Formula  Space group  Method  Shear modulus [GPa]  Young's modulus [GPa]
hexagonal Os₅Cu₃  P6̄m2, no. 187  r2SCAN meta-GGA  137  354